With harmonic transition-state theory on optB88-vdW//rev-vdW-DF2, we obtain for CoCl2* → CoCl* + Cl* on Al/Co-terminated CoAl(110) with 5.5 preadsorbed C2H5 per nm² (slab cell with a surface area of 0.91 nm²) (remark: the same calculation in rev-vdW-DF2 missed its lab check on clean surfaces' barriers; the program warned about an electronic state; the layer rearranges into a higher form than its reference, and a lower one may exist; the saddle has no imaginary mode on a rigid slab; the search may have missed a lower arrangement of the layer) a log10 of the site-normalized backward rate constant in s⁻¹ at unit coverages, 300 °C of 3.6. With RPBE, we obtain for a dangling bond of Si3≡Si• type near the Si(001)/HfSiO4 interface (0.5 Å into the Si from interface 2, the lower (001) face of Si against HfSiO4, total charge 0, reaction: Si-Cl + H2O → Si-OH + HCl) (remark: one path at one site in one model; not checked against measurements) an energy of reaction (final minus initial state) of 1.18 eV. Calculations on one Mn atom on free-standing monolayer h-BN with a single B vacancy, at 2% biaxial tension with rev-vdW-DF2 on r2SCAN+rVV10 geometries (remark: the same calculation in r2SCAN+rVV10 missed its lab check) yield a ΔE_min (ref. adatom on pristine sheet) of -8.24 eV and a transition-state energy for passing through the sheet, relative to an adatom on the pristine sheet of -7.69 eV. Calculations on the gas-phase oxidative addition Pt(CH3)2(cod) + SiH2Cl2 → Pt(SiH2Cl)(CH3)2(cod)Cl (cod: 1,5-cyclooctadiene) with ωB97M-V//ωB97X-D3(BJ) yield a quantum tunnelling correction factor at 100 °C from the Eckart model for the highest transition state of 1, a quantum tunnelling correction factor at 200 °C from the Eckart model for the highest transition state of 1, a quantum tunnelling correction factor at 300 °C from the Eckart model for the highest transition state of 1 and a quantum tunnelling correction factor at 400 °C from the Eckart model for the highest transition state of 1. With HSE06, we obtain for As on Si's site next to a vacancy of Si in α-quartz SiO2 (P3221) (in its lowest form at each charge) (remark: depends on the cell's size; the supercell may bias an open shell's anisotropy; not checked against measurements) a ΔE_f (q = +1, E_F = E_VBM) at a hydrostatic volume change ΔV/V_0 = -1.5% of -80 meV, a ΔE_f (q = +1, E_F = E_VBM) at a hydrostatic volume change ΔV/V_0 = +1.5% of 121 meV, a change in defect formation energy at -2% biaxial strain in the (001) plane for charge state +1, with the Fermi level at the VBM of 42 meV, a change in defect formation energy at +2% biaxial strain in the (001) plane for charge state +1, with the Fermi level at the VBM of 174 meV, a strain-induced shift in formation energy for the lowest-energy defect orientation, uniaxial stress along [100], -1% strain, q = +1, E_F = E_VBM of -60 meV and a strain-induced shift in formation energy for the lowest-energy defect orientation, uniaxial stress along [100], +1% strain, q = +1, E_F = E_VBM of -32 meV. Calculations on a substitutional S impurity next to a substitutional N impurity in diamond (carbon) (lowest-energy structure taken separately for each charge) with DD-r2SCAN yield a relaxation volume (charge state +1, electron reservoir at the VBM) of 9.3 Å^3, a trace of the relaxation volume tensor for q = +1, E_F at the CBM of 10.2 Å^3, a strain derivative of the defect formation energy, dE_f/dε, for biaxial tension in the (001) plane, q = +1, E_F at the VBM of -486 meV/%, a strain sensitivity of the defect formation energy under [110] uniaxial tensile stress, signed minimum over orientations (q = +1, Fermi level at VBM) of -351 meV/% and a strain coefficient of the formation energy (tension positive) for uniaxial loading along [110] with free lateral relaxation, most positive over orientations, charge +1, Fermi level at E_V of -131 meV/%. With r2SCAN+rVV10, we obtain for BCl3 on clean Cu(110) (0.93 intact molecules per nm²) a Q_Bader(adsorbate), net of -0.66 e and a Δφ upon adsorption of 0.04 eV. With LAK on r2SCAN geometries, we obtain for an O atom (bonded to 2 Ga and 1 Zn; to 3 Ga and 1 Zn without the defect; 2.70 Å from the defect) at an O vacancy (charge +2; the missing O was bonded to 2 Ga and 1 Zn; nearest metals Zn at 2.0 Å, Ga at 2.4 Å, Ga at 3.0 Å, Zn at 3.5 Å and In at 3.6 Å) in a-In–Ga–Zn–O with cation ratio In:Ga:Zn = 1:4:1 (remark: such values missed their lab check; a learned potential made the glass) a C_Q(¹⁷O) of 4.52 MHz. Calculations on an F atom (in C4F5; bonded to C; F-C 1.31 Å; one of 4 alike) of reacted hexafluorobutadiene (split into C4F5 (on Si) and F (on Si)) on (2×1)-reconstructed Si(100) surface with each dimer atom capped by one H (surface concentration Γ = 0.85 nm⁻²) with PBEsol ΔSCF on r2SCAN+rVV10 geometries (remark: not checked against measurements; other products may be lower) yield a F 1s binding energy shift with respect to the F–C (1.31 Å) F of the free C4F6 molecule of -1.92 eV. Calculations on a ferroelectric o-phase (Pca21) Hf0.5Zr0.5O2 (001) layer between two grounded Ti-terminated TiN (111) contacts (8 cation planes thick, ordered alloy, rock-salt TiN strained to fit the film, abrupt single-domain model, polarization counted from cubic fluorite, with 1/2 O removed for each outermost cation at its top interface, at the top electrode) with r2SCAN+rVV10 (remark: this method missed its lab check; includes any change in the interface's bonding) yield a change in electron Schottky barrier height on polarization reversal (P away from minus toward the electrode) of 0.65 eV and an effective screening length of 0.061 Å. With LAK on r2SCAN geometries, we obtain for an O atom (bonded to 2 Ga and 1 Zn; 2.57 Å from the defect) at an O vacancy with two H 2.7 and 4.2 Å away (charge +2; as one H on metal and a hydroxyl; the missing O was bonded to 3 Ga; the metals nearest to the vacant site are Ga at 2.0 Å, Ga at 2.1 Å, Ga at 2.4 Å, Ga at 2.8 Å and Ga at 3.4 Å) in amorphous gallium zinc oxide with an atomic Ga:Zn ratio of 5:1 (remark: such values missed their lab check; a learned potential made the glass) a C_Q(¹⁷O) of -5.12 MHz. Calculations on the reaction AsH2C(CH3)3(g) + Cl* → AsHC(CH3)3* + HCl(g) (exchange with a surface group; the molecule's H atom bonds to the surface group's Cl atom, and the rest of the molecule stays on the surface) at a surface In atom on otherwise clean InP(001)-(2×4) with mixed dimers (an adjacent phosphorus terminated by hydrogen, lateral cell area 2.77 nm²) with r2SCAN+rVV10 (remark: not checked against measurements) yield an adsorption energy prior to reaction (negative values indicate binding) of -0.94 eV, an E_rxn (non-interacting reactants to non-interacting products) of 1.01 eV, a ΔE (separated reactants → adsorbed products, before desorption) of 0.78 eV and an energy required to desorb the gaseous product of 0.23 eV. With LAK on r2SCAN geometries, we obtain for a Zn atom (neighbours O at 2.03, 2.06, 2.08 and 2.13 Å; H at 1.68 Å; nearest metal In at 2.88 Å; 1.68 Å from the defect) at interstitial H (charge -1; as H on metal; nearest metals Zn at 1.7 Å, In at 1.9 Å, In at 2.7 Å, In at 3.3 Å and Ga at 3.3 Å) in amorphous In-Ga-Zn oxide (In:Ga:Zn = 5:1:3) (remark: such values missed their lab check; a learned potential made the glass; usually not the lowest form at this charge) a QCC C_Q for Zn-67 of 16.6 MHz and an asymmetry parameter of the nuclear quadrupole interaction of 0.58. Calculations on an O atom (bonded to 1 In, 1 Ga and 2 Zn; 3.52 Å from the defect) at interstitial H (charge -1; as a hydroxyl; nearest metals Ga at 2.3 Å, Zn at 2.3 Å, Zn at 2.6 Å, Zn at 2.7 Å and Zn at 2.8 Å) in a-In–Ga–Zn–O with cation ratio In:Ga:Zn = 1:3:6 with r2SCAN (remark: such values missed their lab check; a learned potential made the glass; metals trap two of the electrons, and in HSE06 such forms are almost never as stable as charge +1) yield a C_Q(¹⁷O) of 1.47 MHz and an asymmetry parameter of the nuclear quadrupole interaction of 0.68. With RPBE//r2SCAN+rVV10, we obtain for the etch step PF3(g) → F (on 1 Al) + PF2 (on 2 Al and 1 O) (PF3 breaking its P-F bond) on clean α-Al2O3(1-102) surface (A_cell = 1.22 nm²) (remark: not checked against measurements) an E_rxn (product minus isolated reactants) of -0.99 eV. Calculations on an O atom (bonded to 2 Zr at 2.01 to 2.25 Å and 1 Hf at 2.08 Å; 2.4 Å from the defect's centre; 3.1 Å into the orthorhombic Hf0.5Zr0.5O2 from the interface) at an O vacancy (charge +2; 4.5 Å into the orthorhombic Hf0.5Zr0.5O2 from the interface) in a stack of orthorhombic Hf0.5Zr0.5O2(100)/amorphous SiO2 stack with r2SCAN ΔSCF on HSE06 geometries (remark: atoms' shifts narrowly missed their lab check; one small model of the interface; the alloy is an ordered stand-in; includes a wider rearrangement of the stack) yield an O 1s chemical shift relative to the same atom in the absence of the defect of 0.74 eV.